First-principles data

r²SCAN predicts that rhombohedral AsCa<sub>2</sub>LuO<sub>6</sub> (R-3, No. 148) has a heat of formation of -2.84 eV atom⁻¹. HSE06 predicts that rhombohedral NaSbTe<sub>2</sub> (R-3m, No. 166) has a heat of formation of -0.50 eV atom⁻¹. vdW-DF-cx gives hexagonal PbS<sub>2</sub>Ta (P6<sub>3</sub>/mmc, No. 194) a mass per unit volume of 8.75 g/cm3, a formation energy with respect to competing phases of -16 meV atom⁻¹ and a density of states at the Fermi level of 0.29 per eV per atom. r²SCAN gives monoclinic F<sub>3</sub>LiN<sub>2</sub>Sr<sub>4</sub> (C2/m, No. 12) a theoretical E<sub>g</sub> of 1.92 eV. r2SCAN+rVV10 predicts that rhombohedral CI<sub>2</sub>Lu<sub>2</sub> (R-3m, No. 166) has a hole effective mass in the heaviest direction of 3.48 m₀, a splitting between the top two valence bands at the VBM of 0.00 eV, a minimum CB to CB+1 separation ΔE<sub>min</sub> around the CBM of 2.87 eV, a closest approach in energy of the top valence band to the next lower band around the VBM of 0.00 eV and an average in-plane hole effective mass of 0.41 m₀. r²SCAN gives orthorhombic F<sub>2</sub>ORb<sub>4</sub> (Cmmm, No. 65) a theoretical E<sub>g</sub> of 1.11 eV. r2SCAN+rVV10 gives hexagonal Au<sub>2</sub>BiNa (P6/mmm, No. 191) a magnetic moment per atom of 0.00 μB/atom. r2SCAN+rVV10 predicts that hexagonal AsAuBa (P6<sub>3</sub>/mmc, No. 194) has a magnetic moment per atom of 0.00 μB/atom. HSE06 gives PO2 (Pnma) a theoretical E<sub>g</sub> of 6.85 eV. r²SCAN gives hexagonal BBeZr (P6<sub>3</sub>/mmc, No. 194) a mass per unit volume of 5.24 g/cm3, a formation energy with respect to competing phases of 15 meV atom⁻¹, a cohesive energy of the solid of 5.86 eV atom⁻¹ and a density of states at the Fermi level of 0.37 per eV per atom. r2SCAN+rVV10 predicts that tetragonal Ba<sub>2</sub>Br<sub>3</sub>F<sub>2</sub>Tl (I4/mmm, No. 139) has a magnetic moment per atom of 0.00 μB/atom. a learned potential, which relaxed it where DFT didn't gives hexagonal Li<sub>2</sub>MgPd<sub>2</sub>Ru (P-6m2, No. 187) a V (MLIP-relaxed) of 14.29 Å³/atom, a formation energy after relaxation with a machine-learned potential only of -0.135 eV atom⁻¹ and an energy above the hull after geometry optimization with a machine-learning force field alone of 292 meV atom⁻¹.